With hybrid DFT (HSE06), we obtain for trigonal YbZn<sub>2</sub>As<sub>2</sub> (ytterbium zinc arsenide) [P-3m1, #164] (remark: doubtful) a computed E<sub>g</sub>^dir of 0.852 eV.

With hybrid DFT (HSE06), we obtain for hexagonal La2O3 [P-3m1] a c<sub>44</sub> of 62.75 GPa, a Hill-averaged Poisson ratio of 0.348, a polycrystalline longitudinal elastic wave velocity v<sub>l</sub> of 5.187 km s⁻¹, an isotropic aggregate V<sub>S</sub> of 2.503 km s⁻¹ and a θ<sub>D</sub> from the mean sound velocity of 330.1 K. As measured, it has a Debye temperature of 433 K.

With HSEsol, we obtain for the (001) face of tetragonal PtAu<sub>4</sub>Ag<sub>4</sub> intermetallic [I4/mmm, #139] (6.2 Å thick layer) a work function φ of 4.8 eV.

With HISS, we obtain for a Pb-for-Sn substitution in orthorhombic AsBePSn [I2<sub>1</sub>2<sub>1</sub>2<sub>1</sub>, #24] (substitution level 1/10) a computed widest DOS gap near the Fermi level E<sub>F</sub> of 1.574 eV and a computed HOMO-LUMO gap of 1.574 eV.

Calculations on hexagonal Sb<sub>2</sub>SiZr<sub>6</sub>(10-10) surface [P-62m, #189] (13.0 Å thick layer) with DFT (r2SCAN) yield an electronic density of states near the Fermi level (within about 0.2 eV) of 0.755 states/eV per atom.

Calculations on the (100) surface of InGa2N2As [Imm2] (6.9 Å film) with hybrid DFT (HSE06) (remark: doubtful) yield a computed band gap of 0.3 eV.

With rev-vdW-DF2, we obtain for AlC<sub>2</sub>Ta<sub>3</sub> MAX phase an electronic density of states near the Fermi level (within about 0.4 eV) of 0.194 states/eV per atom.

Calculations on a neutral Co vacancy in cubic RuCoAl intermetallic [F-43m, #216] (periodic cell with 24 atoms) with DFT (r2SCAN) yield an electronic density of states near the Fermi level (within about 0.4 eV) of 0.650 states/eV per atom, a spin polarisation of the electronic states near the Fermi level of -38.93 %, a total spin moment m<sub>s</sub> of the cell of 20.17 μ_B and a maximum local spin moment of 2.092 μ_B.

With MACE-MPA-0 (machine-learned potential), we obtain for PdPt3Te3Se5 [R3] a volume per atom of 22 Å³ per atom.

Calculations on a (010) film of SrNiF<sub>4</sub> (strontium nickel fluoride) (thickness: approx. 7 Å, indexing: ordered cell) with vdW-DF-cx (remark: not the ground state) yield an ionization potential (IP) of 5.6 eV.

Calculations on a sheet of orthorhombic NbTe<sub>5</sub> (niobium telluride) [Cmcm, #63] (1L) with rVV10 yield an electronic density of states near the Fermi level (within about 0.2 eV) of 0.477 states/eV per atom.

With r2SCAN+SOC, we obtain for tetragonal Ca<sub>5</sub>Ag intermetallic [P4/mmm, #123] (remark: doubtful: it includes the strain energy of another functional's geometry) a formation energy per atom of -0.1 eV per atom.